Ba2IrGa6 [P-3m1]; DFT-r2SCAN; mean atoms-in-molecules (AIM) charge on Ba 1.20 e; mean atoms-in-molecules (AIM) charge on Ir -1.42 e; mean atoms-in-molecules (AIM) charge on Ga -0.16 e
NaSn [I4_1/acd]; DFT-r2SCAN; mean atoms-in-molecules (AIM) charge on Na 0.81 e; mean atoms-in-molecules (AIM) charge on Sn -0.81 e
Ti2Ta4Al3C3 [C2/c]; DFT-r2SCAN; mean atoms-in-molecules (AIM) charge on Ti 1.43 e; mean atoms-in-molecules (AIM) charge on Ta 1.06 e; mean atoms-in-molecules (AIM) charge on Al -0.37 e; mean atoms-in-molecules (AIM) charge on C -2.00 e
K3ZnNi2F9 [P4/mmm]; r2SCAN+U; mean atoms-in-molecules (AIM) charge on K 0.90 e; mean atoms-in-molecules (AIM) charge on Zn 1.52 e; mean atoms-in-molecules (AIM) charge on Ni 1.49 e; mean atoms-in-molecules (AIM) charge on F -0.80 e
Sc3AlO6 [Cmc2_1]; DFT-r2SCAN; mean atoms-in-molecules (AIM) charge on Sc 2.11 e; mean atoms-in-molecules (AIM) charge on Al 2.54 e; mean atoms-in-molecules (AIM) charge on O -1.48 e
C13H12N2O4 [P2_1]; r2SCAN+rVV10; mean atoms-in-molecules (AIM) charge on C 0.50 e; mean atoms-in-molecules (AIM) charge on H 0.07 e; mean atoms-in-molecules (AIM) charge on O -1.18 e; mean atoms-in-molecules (AIM) charge on N -1.31 e
Y12Fe6Bi [Im-3]; DFT-r2SCAN; mean atoms-in-molecules (AIM) charge on Y 1.16 e; mean atoms-in-molecules (AIM) charge on Fe -1.85 e; mean atoms-in-molecules (AIM) charge on Bi -2.07 e
HgSc2Se4 [Fd-3m]; r2SCAN+rVV10; mean atoms-in-molecules (AIM) charge on Hg 0.51 e; mean atoms-in-molecules (AIM) charge on Sc 1.82 e; mean atoms-in-molecules (AIM) charge on Se -1.03 e
V5Mo4 [I4/mmm]; DFT-r2SCAN; mean atoms-in-molecules (AIM) charge on V 0.45 e; mean atoms-in-molecules (AIM) charge on Mo -0.56 e
Sc6Zn2In [Immm]; DFT-r2SCAN; mean atoms-in-molecules (AIM) charge on Sc 1.12 e; mean atoms-in-molecules (AIM) charge on Zn -2.12 e; mean atoms-in-molecules (AIM) charge on In -2.49 e
C5H5N9 [P-1]; r2SCAN+rVV10; mean atoms-in-molecules (AIM) charge on C 0.53 e; mean atoms-in-molecules (AIM) charge on H 0.23 e; mean atoms-in-molecules (AIM) charge on N -0.43 e
Mg2PSe [R3m]; DFT-r2SCAN; mean atoms-in-molecules (AIM) charge on Mg 1.67 e; mean atoms-in-molecules (AIM) charge on P -1.69 e; mean atoms-in-molecules (AIM) charge on Se -1.66 e
C2H5IN6PbS [P21/c]; r2SCAN+rVV10; mean atoms-in-molecules (AIM) charge on Pb 1.23 e; mean atoms-in-molecules (AIM) charge on C 1.20 e; mean atoms-in-molecules (AIM) charge on N -0.83 e; mean atoms-in-molecules (AIM) charge on H 0.43 e; mean atoms-in-molecules (AIM) charge on S -0.16 e; mean atoms-in-molecules (AIM) charge on I -0.64 e
Sr3MgSn3 [C2/m]; DFT-r2SCAN; mean atoms-in-molecules (AIM) charge on Sr 1.33 e; mean atoms-in-molecules (AIM) charge on Mg 1.37 e; mean atoms-in-molecules (AIM) charge on Sn -1.79 e
ScNiRuIn [Pmmm]; DFT-r2SCAN; mean atoms-in-molecules (AIM) charge on Sc 1.52 e; mean atoms-in-molecules (AIM) charge on Ni -0.66 e; mean atoms-in-molecules (AIM) charge on Ru -1.05 e; mean atoms-in-molecules (AIM) charge on In 0.18 e
Sc2Se2S [C2/m]; DFT-r2SCAN; mean atoms-in-molecules (AIM) charge on Sc 1.83 e; mean atoms-in-molecules (AIM) charge on Se -1.23 e; mean atoms-in-molecules (AIM) charge on S -1.18 e